DFT results

Within MACE-MPA-0 (machine-learned potential), a neutral Te vacancy defect (site 4 of 4) in GaAuTe₂ [#1] (relative to the pure elements, supercell of 32 atoms) (remark: doubtful: it includes the strain energy of another functional's geometry) is found to have a formation energy of 0.8 eV.

Within optB88-vdW, Cu substituting for Au in Ba2CaAu [P4/mmm] (1 in 8) is found to have a substitution energy of 1.5 eV.